First-principles data

1. a Si dangling bond (backed by three Si) with P in place of the Si near the interface of Si2N2O on Si(001), 1.0 Å into the Si from interface 2: HSE06 (remark: one site in one model; not checked against measurements) passivation reaction energy (negative if exothermic) exchanging atoms with black P and Si (Fermi level at mid-gap of Si) -1.22 eV